Computed values

DFT-r2SCAN gives an Ge atom inserted into amorphous Ta40W35Si25 (relaxed from the largest voids, site-averaged) (remark: a learned potential made the glass) a net Bader charge on Ge at the saddle point of the lowest-barrier jump of -0.86 e, a V_B(Ge) at the TS of the lowest-E_a hop of 16.6 Å3, a local moment on the Ge atom at the top of the lowest migration barrier of 0 μ_B and a shortest interatomic distance to Ge at the saddle point of the minimum-barrier jump of 2.38 Å. DFT-r2SCAN gives Ge migration by the vacancy mechanism in ZrC [Fm-3m] (on Zr's site, paired with a vacancy of Zr) a net Bader charge of the Ge atom in the transition state of 0.98 e, a m_Ge at the TS of 0 μ_B, a relaxation volume at the saddle point of 3.8 Å3 and a shortest Ge-C interatomic distance at the saddle point of 2.02 Å. DFT-r2SCAN gives an extra Ge atom in amorphous W64B20N16 (relaxed from the largest voids, mean over sites) (remark: a learned potential made the glass) a q_Bader(Ge) at the energy minimum of -0.38 e, a Bader volume of Ge at its equilibrium site of 14.8 Å3, a magnetic moment on Ge at its relaxed site of 0 μ_B and a nearest-neighbor distance of Ge in the relaxed structure of 2.32 Å. r2SCAN on r2SCAN+rVV10 geometries gives a surface Ge atom (bonded to 3 Ge, and to O of the adsorbate; 0.5 Å below the adsorbate-free surface's top heavy atom) beside the adsorbed product of the step MoO2Cl* → MoO2* + Cl* (earlier: MoO2Cl2 dissociates at its bond to Cl) on clean Ge(100)-p(2×2) with buckled dimers (0.78 nm⁻² coverage) (remark: the product may have lower forms) a Q_Bader of Ge (ground state) of 0.53 e and a Q_Bader of Ge (final state, incl. core-hole charge) of 0.32 e. DFT-r2SCAN gives Ge_W substitutional defect in amorphous W36Si14N50 (arithmetic mean over sites) (remark: a learned potential made the glass) a Bader charge on the Ge atom of 0.77 e, an atomic volume of Ge from Bader analysis of 13.7 Å3, a μ(Ge) of 0 μ_B and a distance from Ge to its nearest neighbor of 1.96 Å.